DFT results

Q: What does r²SCAN give for the (10-14) surface of calcite-type AlBO3 [R-3c]?
A: The valence band maximum below the vacuum level is 7.83 eV.

Task: estimate the r2SCAN+rVV10 result for the (110) face of ZnGa2GeN4 [No. 31].
Answer: valence band maximum below the vacuum level 5.95 eV

Task: estimate the r²SCAN result for the (0001) face of thallium bismuth selenide [No. 166].
Answer: valence band maximum below the vacuum level 4.35 eV

Task: estimate the r²SCAN result for the (100) surface of BiRhTe [P213].
Answer: valence band maximum below the vacuum level 4.67 eV

Q: What does r2SCAN+rVV10 give for the (100) face of LaAgTe2 [No. 10]?
A: The valence band maximum below the vacuum level is 5.44 eV.

Task: estimate the r2SCAN+D4 result for the (0001) face of Ge2As2Te5 [No. 164].
Answer: valence band maximum below the vacuum level 4.83 eV

Task: estimate the r²SCAN result for the (010) face of BaSnO2 [No. 14].
Answer: valence band maximum below the vacuum level 3.56 eV

Task: estimate the r2SCAN+rVV10 result for the (11-1) face of La2O2(O2) [No. 12].
Answer: valence band maximum below the vacuum level 5.06 eV